Calculated properties

* GaIn₂P₂Sb (I4̄m2, tetragonal), at 1 GPa: GW (G0W0@HSE06) calculated lowest direct bandgap 1.034 eV
* Pt₂TaS₅Te (Cm, monoclinic): r2SCAN+D3(BJ) mean density of states in a window of roughly ±0.4 eV centred on EF 0.239 states/eV per atom, frequency of the highest optical mode at Γ in the computed cell 389.3 cm^-1